First-principles data

r2SCAN+rVV10 predicts that a C atom (in CH3; bonded to 3 H, and to 3 W of the surface) of the adsorbed product of the step NMe2* → NMe* + CH3* (earlier: NMe2 is adsorbed alone) on clean W(110) (coverage 0.88 per nm²) (remark: the product may have lower forms) has a d_min(C–H) of 1.11 angstrom, a d_max(C–H) of 1.13 angstrom, a shortest C–W bond length to the surface of 2.26 angstrom, a d_max(C–W) to the surface of 2.44 angstrom and a perpendicular height above the outermost heavy atom of the adsorbate-free substrate of 1.7 angstrom.

r2SCAN+rVV10 gives a C atom (in C8H24N4Ta; bonded to 3 H and N; one of 8 alike) of the adsorbed product of the step N-H* + Ta(NMe2)5 → N-Ta(NMe2)4* + HNMe2 on TiN(111) slab capped by a complete layer of NH in place of the next N plane (coverage 1.08 per nm²) (remark: an idealized termination; the product may have lower forms) a d_min(C–H) of 1.09 angstrom, a d_max(C–H) of 1.10 angstrom, a d(C–N) of 1.45 angstrom and a perpendicular height above the outermost heavy atom of the adsorbate-free substrate of 3.2 angstrom.

r2SCAN+rVV10 predicts that a C atom (in C9H17N2O3Zr; bonded to 3 H and N; one of 4 alike) of the adsorbed product of the step O-Zr(C5H5)(NMe2)2* + O3 → O-Zr(NMe2)2(C5H5O3)* (earlier: ZrCp(NMe2)3 binds at O-H and loses NMe2 as HNMe2) on α-cristobalite SiO2 (101) with silanol number α_OH = 4.9 nm⁻² (single silanols) (coverage 0.61 per nm²) (remark: the product may have lower forms) has a d_min(C–H) of 1.09 angstrom, a d_max(C–H) of 1.10 angstrom, a d(C–N) of 1.46 angstrom and a perpendicular height above the outermost heavy atom of the adsorbate-free substrate of 2.4 angstrom.